First-principles data

When the gas-phase reaction SiF3N(CH3)2 → CH3NCH2 + SiHF3 is calculated with rev-vdW-DF2//PBE0-D3(BJ) (remark: the same calculation in ωB97M-V missed its lab check on main-group barriers), the ΔH‡_298 (single step) is 294.0 kJ/mol. When the gas-phase reaction Ge(dmap)2 + H2O → Ge(OH)(dmap) + Hdmap (dmap: 1-dimethylamino-2-propoxo) is calculated with CCSD(T)//PBE0-D3(BJ) (remark: not checked against measurements; the barrier from the reactants' complex may be much higher), the ΔH^‡ at 298 K for one step, referenced to isolated reactants is 62.6 kJ/mol.